Simulation summary

We ran DFT-r2SCAN on In2IrPt (P4/mmm, no. 123) and found that its Im ε_inter at ħω = 0.5 eV is 16, its Im ε_inter at ħω = 0.75 eV is 18, its Im ε_inter at ħω = 1 eV is 20, its Im ε_inter at ħω = 1.25 eV is 18, its Im ε_inter at ħω = 1.5 eV is 15 and its Im ε_inter at ħω = 2 eV is 13.
We ran r²SCAN+rVV10 on K3PaTe6Y2 (C2/m, no. 12) and found that its V/N is 35.3 Å3/atom.
When Br8K5U (I-4, no. 82) is calculated with r²SCAN+U, the distance to the convex hull is 29 meV atom⁻¹ and the mass density is 3.91 g cm⁻³.
When Rb3Mg2PuBr9 (P-3m1) is calculated with r²SCAN+rVV10, the heat of formation is -1.82 eV/atom.
We ran r²SCAN+U shifted to the HSE06 gap on KCeP4O12 (P21/c) and found that its long-wavelength limit of the optical refractive index n_∞ is 1.55, its ion-clamped dielectric constant is 2.41, its refractive index n (λ = 589 nm) is 1.56, its long-wavelength birefringence is 0.029, its birefringence value (Δn) at λ = 589 nm is 0.030 and its Abbe coefficient is 96.
When CoPt2Rb2Se4 (C2/m, no. 12) is calculated with r²SCAN+rVV10, the rubidium 4p occupation number per atom is 6.0, the occupied Rb 4p band center relative to the valence band maximum is -11.79 eV, the cobalt 3d occupation number per atom is 7.8, the occupied Co 3d band center relative to the valence band maximum is -1.61 eV, the platinum 5d occupation number per atom is 8.8 and the occupied Pt 5d band center relative to the valence band maximum is -3.09 eV.
When CaMg2Pt (Cmcm, no. 63) is calculated with DFT-r2SCAN, the Bader volume averaged over Ca sites is 15.6 Å³, the Bader volume averaged over Mg sites is 12.8 Å³ and the Bader volume averaged over Pt sites is 49.4 Å³.
When La3Mg7Pt4 (C2/m, no. 12) is calculated with DFT-r2SCAN (remark: metallic, and in good metals electrons carry most of the heat), the bulk modulus divided by modulus of rigidity is 3.15, the P-wave velocity V_P is 3.68 km s⁻¹, the transverse sound velocity is 1.74 km s⁻¹, the Debye velocity is 1.96 km s⁻¹, the Debye characteristic temperature is 207 K and the minimum lattice thermal conductivity is 0.50 W/mK.
When PdRh4 (Immm, no. 71) is calculated with DFT-r2SCAN, the Bader volume averaged over Rh sites is 13.9 Å³ and the Bader volume averaged over Pd sites is 14.0 Å³.
We ran DFT-HSE06 on HfTiPd2Sn2 (Pm) and found that its calculated bandgap energy is 0.65 eV.
When Ca2Cl9Cs3Sn (P-3m1, no. 164) is calculated with r²SCAN+rVV10, the occupied Cl 3p band center relative to the valence band maximum is -2.39 eV.
When CaIn2Ga (I4/mmm) is calculated with DFT-r2SCAN, the size of the Ga NMR quadrupolar coupling C_Q is 13.9 MHz and the highest Ga NQR frequency is 6.93 MHz.
We ran r²SCAN+rVV10 on AsCuTe3 (Cmc21, no. 36) and found that its bulk modulus divided by modulus of rigidity is 3.89, its P-wave velocity V_P is 3.33 km s⁻¹, its transverse sound velocity is 1.46 km s⁻¹, its Debye velocity is 1.65 km s⁻¹, its Debye characteristic temperature is 162 K and its minimum lattice thermal conductivity is 0.38 W/mK.
When AsBeHSr (P3m1, no. 156) is calculated with DFT-r2SCAN, the K_0 is 63 GPa.
When CuLa2Pt4Zn3 (P-4m2, no. 115) is calculated with DFT-r2SCAN, the N(E_F) is 0.41 per eV per atom.
When CrS6Ti2 (C2/m, no. 12) is calculated with r²SCAN+rVV10, the N(E_F) is 0.27 per eV per atom.